{"formula": "P-43m Cu3VS4(110) on P-43m Cu3TaS4(110), fit 2", "xc": "r2SCAN+rVV10 with HSE06 band edges", "valence-band offset (Cu3VS4 minus Cu3TaS4) [eV]": 0.280, "conduction-band offset (Cu3VS4 minus Cu3TaS4) [eV]": -0.566}
{"formula": "2L Bi", "xc": "r2SCAN+rVV10", "remark": "this method failed a lab check: normal stiffness", "interlayer normal stiffness [GPa/nm]": 59.6}